Calculated properties

* Cs5AuAsP (space group R3m): r²SCAN average electron effective mass 0.44 m_0
* RuFeP4 (space group P2/m): HISS average electron effective mass 0.69 m_0
* HfSi2C3 (space group Imm2): r2SCAN+D3(BJ) average electron effective mass 0.32 m_0
* Sr2Pb4TeSe5 (space group C2): r²SCAN (remark: doubtful) average electron effective mass 0.23 m_0